Calculated properties

* rubidium mercury oxide (Rb2HgO2) in #139, (110) face, thickness t = 11.6 Å: DFT-LDA calculated smallest direct gap 1.986 eV
* zirconium niobium nitride (ZrNb2N) in #129: MS0 (remark: doubtful: it includes the strain energy of another functional's geometry) formation energy -0.87 eV/atom
* Y2Au2Sn in P42/mnm, (100) surface, 11.7 Å film: GGA-PBEsol work function 3.47 eV
* barium gold silicide (BaAu3Si) in #11, As(Si), 1 in every 6 substituted: GGA-PBEsol lattice constant a 4.574 Å, lattice constant b 9.091 Å, lattice constant c 5.300 Å, mean distance from the doped site to its 6 nearest neighbours 2.689 Å, change in volume per atom 0.388 %
* ScSeCl in #59, two-dimensional crystal, 2-layer-thick film: HISS ionization potential 6.95 eV
* ScPdCuSn intermetallic in #216, Si(Sn), 1 in every 8 substituted: HISS density of states within about 0.4 eV of the Fermi level 0.223 states/eV per atom
* AgIn2SbTe2 in #36: PET-MAD-S 1.6+D3(BJ) (machine-learned potential) formation energy -0.21 eV/atom
* YTiSi2O7 in #5: r²SCAN largest spin moment on one atom 0.773 μB
* Cu2ZnGeTe2Se2 in Fmm2: vdW-DF3-opt2 density of states within about 0.4 eV of the Fermi level 0.191 states/eV per atom
* Mn2GeBr6 in C2/m, sheet, 1 layer: HSE calculated band gap 3.87 eV
* MgCu3Zn9 intermetallic in #2, V(Cu)× (next to 2 Cu and 8 Zn), 26 atoms/cell: DFT-LDA density of states within about 0.4 eV of the Fermi level 0.251 states/eV per atom
* RhCu5 intermetallic in #155, (10-10) face, thickness t = 6.4 Å: HSE (remark: doubtful: it includes the strain energy of another functional's geometry) surface energy 1.67 J/m2